Calculated properties

## isolated Co_ad on Ru(0001) (biaxial tension, ε = 3%)
r2SCAN+rVV10 results
remark: the program warned about an electronic state
distance to the nearest Ru atom (at the easiest hop's saddle): 2.32 Å
height above the clean surface's outermost atom (at the easiest hop's saddle): 1.73 Å
Bader charge (at the easiest hop's saddle): 0.18 e
magnitude of its Hirshfeld spin moment (at the easiest hop's saddle): 2.32 μB